Relaxed structures from a DFT study of the aqueous cleavage of the Ge-O bond of GeH2(SiH3)-OH (a cluster model of SiGe) by HF with H3O⁺; 3 further explicit waters, its parts already together

They can include metastable forms and fragments. Learned potentials proposed many of the starting structures.

The reactants' complex (1 F, 1 Ge, 16 H, 5 O and 1 Si atoms, charge +1, singlet), relaxed in B3LYP-D4 in a continuum of water:
24
pbc="F F F"
Si 1.58 1.841 -0.856
Ge 1.893 -0.14 0.452
O 1.011 -1.565 -0.514
F 0.673 2.648 2.079
O -0.821 -2.649 0.979
O -1.998 -0.215 0.019
O -0.506 -0.696 -2.446
O -1.571 1.72 1.819
H 0.165 2.267 -0.831
H 1.978 1.508 -2.248
H 2.48 2.885 -0.317
H 3.326 -0.689 0.5
H 1.19 -0.259 1.806
H 0.349 -2.063 0.073
H -0.246 2.265 1.952
H -0.957 -1.409 -2.928
H -0.597 -2.735 1.92
H -1.162 -3.518 0.71
H -1.544 -0.185 -0.845
H -1.706 -1.063 0.411
H -0.119 -0.128 -3.133
H 0.484 -1.262 -1.325
H -1.687 1.026 1.109
H -2.216 2.416 1.614
